First-principles data

According to DFT (r2SCAN), AuInO2 (space group P63/mmc) has a theoretical smallest valence-to-conduction band gap at the same k-point of 1.168 eV.
At the GW (G₀W₀@PBE) level, wurtzite AlP (space group P63mc) shows a theoretical smallest valence-to-conduction band gap at the same k-point of 3.257 eV. Measurements on AlP (zincblende, F-43m) find a smallest direct gap of 3.62 eV (298 K).